Calculated properties

MnAg₂I₄ (space group I-42m)
functional: r2SCAN+U+rVV10
V/N: 36.0 Å^3/atom

InLuLi (space group P6₃/mmc)
functional: r2SCAN
V/N: 22.5 Å^3/atom

CrSiTe₃ (space group R-3)
functional: r2SCAN+rVV10
V/N: 27.9 Å^3/atom

S₄As₂F₁₂ (space group P-1)
functional: r2SCAN+D4
V/N: 14.6 Å^3/atom

CuSiO₂F₂ (space group Cmcm)
functional: r2SCAN+rVV10
V/N: 11.7 Å^3/atom

SnPbTl₂F₆ (space group R3)
functional: r2SCAN+rVV10
V/N: 19.1 Å^3/atom

Co₃Ca₇O₁₀ (space group P1)
functional: r2SCAN+U
V/N: 12.6 Å^3/atom

FeLi₂GeO₄ (space group Cm)
functional: r2SCAN+U
V/N: 9.1 Å^3/atom